Computed values

TiPd2 in I4/mmm, +2% uniaxial strain along [100]; DFT-HSE06 (remark: doubtful); strain energy Es -3.928 meV/atom
B19 TiAu in Pmma, -1% biaxial strain in the (100) plane; EAM (force field); strain energy Es 2.027 meV/atom; mean in-plane stress (negative in compression) -1.901 GPa
GaAl2N3 in Immm, +0.75% biaxial strain in the (010) plane; DFT-r2SCAN; strain energy Es 1.251 meV/atom; mean in-plane stress (negative in compression) 3.228 GPa
Hg2SeTe in #160, biaxially strained by +1.5% in the (11-20) plane; HISS; strain energy Es 3.620 meV/atom; mean in-plane stress (negative in compression) 1.258 GPa
1T-SnSe2 in P-3m1, +2.25% uniaxial strain along [1-100], other dimensions held; rVV10; strain energy Es 3.772 meV/atom; applied uniaxial stress (σ > 0 for tension) 1.939 GPa
CsInW2O8 in #164, biaxially strained by -1% in the (10-10) plane; DFT-r2SCAN; strain energy Es 0.656 meV/atom; mean in-plane stress (negative in compression) -0.519 GPa
Pb5S2Se3 in #139, biaxially strained by +1.5% in the (001) plane; DFT-PBEsol; strain energy Es 5.492 meV/atom; mean in-plane stress (negative in compression) 2.057 GPa
MgInAlO4 in #160, +2% [0001] uniaxial strain; DFT-PBEsol; strain energy Es 2.617 meV/atom; applied uniaxial stress (σ > 0 for tension) 3.927 GPa
Mg7S2Se3Te2 in #160, biaxially strained by -1% in the (0001) plane; DFT-PBEsol; strain energy Es 1.358 meV/atom; mean in-plane stress (negative in compression) -0.815 GPa
Sb2Se2Te in R-3m, -3% uniaxial strain along [11-20], other dimensions held; DFT (LDA); strain energy Es 7.812 meV/atom; applied uniaxial stress (σ > 0 for tension) -3.155 GPa
CsSrCO3F in #187, biaxially strained by +0.75% in the (11-20) plane; DFT-r2SCAN; strain energy Es 0.551 meV/atom; mean in-plane stress (negative in compression) 0.659 GPa
hcp Fe, under +1.5% shear between [0001] and [1-100]; PET-OMat-S (machine-learned potential); strain energy Es 0.793 meV/atom; shear stress τ 1.639 GPa
Mg3Cd3Se2Te4 in #156, biaxially strained by -1% in the (0001) plane; MACE-MPA-0 (machine-learned potential); strain energy Es 1.347 meV/atom; mean in-plane stress (negative in compression) -0.659 GPa
MgZnO2 in #65, biaxially strained by +1% in the (001) plane; rigid-ion Morse (force field); strain energy Es 0.755 meV/atom; mean in-plane stress (negative in compression) 1.019 GPa
BeO in P42/mnm, +2.4% biaxial strain in the (001) plane; Tersoff (force field); strain energy Es 13.08 meV/atom; mean in-plane stress (negative in compression) 10.14 GPa
TiAgF6 in #2, biaxially strained by +0.5% in the (001) plane; MACE-MPA-0 (machine-learned potential); strain energy Es 0.045 meV/atom; mean in-plane stress (negative in compression) 0.088 GPa
CsKIn2Pb2 in #99, under +2.25% shear between [100] and [001]; MACE-MPA-0 (machine-learned potential); strain energy Es 0.388 meV/atom; shear stress τ 0.140 GPa
RbCsMgBrCl3 in #107, biaxially strained by +1% in the (001) plane; SCAN+rVV10; strain energy Es 0.783 meV/atom; mean in-plane stress (negative in compression) 0.500 GPa
rock-salt BaO, biaxially strained by -2.4% in the (001) plane; DFT (LDA); strain energy Es 14.58 meV/atom; mean in-plane stress (negative in compression) -4.925 GPa
TaNO in #109, biaxially strained by +1.5% in the (001) plane; DFT-r2SCAN; strain energy Es 7.073 meV/atom; mean in-plane stress (negative in compression) 5.789 GPa
CsRbGeBr4 in #107, biaxially strained by +2% in the (110) plane; r2SCAN+D3(BJ)-ATM; strain energy Es 2.927 meV/atom; mean in-plane stress (negative in compression) 0.607 GPa
Ag2ScBO4 in #82, under +3.6% shear between [100] and [001]; PET-MAD-S 1.6 (machine-learned potential); strain energy Es 0.302 meV/atom; shear stress τ 0.408 GPa
CsAgPo in #129, biaxially strained by +3% in the (001) plane; r2SCAN+SOC; strain energy Es 5.683 meV/atom; mean in-plane stress (negative in compression) 0.789 GPa
hexagonal MnCoGe, biaxially strained by +1.6% in the (10-10) plane; PET-OMat-S (machine-learned potential); strain energy Es 4.360 meV/atom; mean in-plane stress (negative in compression) 3.418 GPa